Calculations on an O atom (bonded to 3 In and 1 Ga; 2.47 Å from the defect) at interstitial H (charge -1; as H on metal; nearest metals In at 1.9 Å, Zn at 1.9 Å, In at 2.3 Å, Ga at 3.1 Å and In at 3.3 Å) in amorphous InGaZnO4 of low density (4.75 g/cm³) with HSE06 on r2SCAN geometries (remark: such values missed their lab check; a learned potential made the glass; usually not the lowest form at this charge; includes a lasting rearrangement of the glass) yield a C_Q (e²qQ/h) of ¹⁷O of -3.05 MHz. Calculations on 2-atom Al cluster on the Cu(111) surface (lowest-lying isomer found, unreacted with the support) with r2SCAN+rVV10 (remark: this method missed its lab check) yield an energy per atom to break the cluster up completely into isolated adatoms on the surface of 0.16 eV, an E_(N−1) + E_1 − E_N (adsorbed clusters and isolated adatom) of 0.32 eV, an energy per atom above the bulk-metal reference of 0.25 eV and an average binding energy per atom of the supported cluster, free-atom reference (positive = bound) of 3.49 eV. With RPBE + dilute-defect thermodynamics, we obtain for Al3Sc (Pm-3m) (0.2 at.% excess Sc) (remark: the same calculation in r2SCAN missed its lab check on diffusion in compounds; a lower path may exist) an apparent activation energy for diffusion by the Sc vacancy mechanism at 300 °C, including vacancy formation and migration of 5.46 eV and a Q_eff for diffusion via divacancies at 300 °C, E_f + E_m of 4.62 eV. With transition-state theory on r2SCAN+rVV10, we obtain for SiH3Cl adsorbed on amorphous Si3N4 surface with 4.3 NH2 nm⁻² and 4.3 NH nm⁻² (simulation cell cross-section 1.16 nm²) (remark: not checked against measurements; one patch of a glass that a learned potential made; the slab has a lower form) an activation energy of non-dissociative desorption at 250 °C (Arrhenius) of 0.71 eV, a log10 of the pre-exponential factor for molecular desorption in s⁻¹ at 250 °C of 17.0, a log10 of the rate coefficient for molecular desorption in s⁻¹ at 150 °C of 8.5, a log10 of the rate coefficient for molecular desorption in s⁻¹ at 250 °C of 10.1, a log10 of the rate coefficient for molecular desorption in s⁻¹ at 350 °C of 11.2 and a log10 of the rate coefficient for molecular desorption in s⁻¹ at 450 °C of 12.0. With r2SCAN on r2SCAN+rVV10 geometries, we obtain for a Si atom (bonded to O and 3 C) of intact adsorbed SiMe3(OMe) on bare Mo(110) (coverage 0.89 per nm²) a Q_Bader of Si (ground state) of 2.88 e. With rev-vdW-DF2//r2SCAN+rVV10, we obtain for SiBr4 on an unpassivated Si(100) wafer surface, p(2×2) with buckled dimers (adsorbed as the whole molecule, 0.85 per square nanometre) (remark: the same calculation in r2SCAN+rVV10 missed its lab check; at best metastable, as a reacted form is lower in r2SCAN+rVV10) an energy of adsorption, negative when adsorption is favorable of -0.55 eV. Calculations on a Fe interstitial defect (Fe_{i}) in alpha-Al2O3 (charge +3, spin 1/2, about Ci symmetry, nucleus: O with 1 Fe at 1.88 Å and 4 Al at 1.91 to 2.16 Å, 1.88 Å from the atom with the most spin, mean of 2 alike) with PBEsol on HSE06 geometries yield a ¹⁷O hyperfine coupling (A_xx + A_yy + A_zz)/3 of -0.64 MHz, a ¹⁷O anisotropic hfi parameter (A∥ − a)/2 of -6.20 MHz, a ¹⁷O C_Q of -2.95 MHz and an integrated spin magnetization in the atom's Voronoi volume of 0.025 electrons. Calculations on a shorted SrRuO3(001)/BaTiO3(001)/SrRuO3(001) MFM stack (tetragonal P4mm ferroelectric, RuO2 electrode termination) (17 cation planes thick, ending in BaO, cubic perovskite SrRuO3 strained to fit the film, abrupt single-domain model, with Ca in place of all the outermost cations at its top interface) with r2SCAN+rVV10 (remark: not checked against measurements; sensitive to spin; a band edge is near the Fermi level in r2SCAN+rVV10, so carriers may spill into the film; such voltages were far off in lab checks, mostly with the wrong sign) yield a built-in potential difference at zero D field (electron SBH, top minus bottom) of 0.03 V.